{"compound": "cubic La2O3", "space_group": "Ia-3", "system": "Mo substituting for La (site 1 of 2), 1 in 16", "method": "r2SCAN+D3(BJ)", "total magnetic moment per cell [Bohr magnetons]": 3, "largest on-site spin moment [Bohr magnetons]": 2.027}
{"compound": "YAgOSe", "space_group": "R-3m, rhombohedral", "system": "P incorporated on the Se sublattice, 1 out of 8", "method": "r2SCAN+rVV10", "remark": "doubtful: the moment doesn't fit the electron count, so bands are partly filled on this k-mesh", "total magnetic moment per cell [Bohr magnetons]": 0.561, "largest on-site spin moment [Bohr magnetons]": 0.155}
{"compound": "CsCdZn3As3", "space_group": "Pmm2, orthorhombic", "system": "neutral missing As atom (next to 2 Cd and 2 Zn), 32-atom supercell", "method": "r2SCAN+rVV10", "remark": "doubtful: the moment doesn't fit the electron count, so bands are partly filled on this k-mesh", "total magnetic moment per cell [Bohr magnetons]": 0.584, "largest on-site spin moment [Bohr magnetons]": 0.089}
{"compound": "Fr2AsCl5", "space_group": "I4mm", "system": "Te substituting for Cl (site 2 of 2), 1 in 20", "method": "r2SCAN meta-GGA", "total magnetic moment per cell [Bohr magnetons]": 1, "largest on-site spin moment [Bohr magnetons]": 0.505}